Computed values

compound, space group, case, functional, remark, ¹⁴N isotropic hyperfine coupling constant [MHz], ¹⁴N anisotropic hyperfine constant b (A∥ = a + 2b) [MHz]
AlN, -, "Fe_{Al} center, charge -1, spin 2, about Cs symmetry, nucleus: N with 3 Al at 1.84 Å and 1 Fe at 2.08 Å, 2.08 Å from the atom with the most spin", r²SCAN on HSE06 geometries, in a test radical the isotropic part was over 25% off the all-electron value, 3.31, 0.59
wurtzite GaN, P63mc, "Pt on Ga's site, charge -1, spin 1, about C3v symmetry, nucleus: N with 3 Ga at 1.90 to 1.91 Å and 1 Pt at 2.18 Å, 2.18 Å from the atom with the most spin, mean of 3 alike", r²SCAN on HSE06 geometries, in a test radical the isotropic part was over 25% off the all-electron value, 18.9, 4.38